Si(NH2)2F2 [No. 12] | r²SCAN+D4 | enthalpy of formation -1.43 eV/atom
InAs2Te4 [No. 166] | r²SCAN+rVV10 | enthalpy of formation -0.08 eV/atom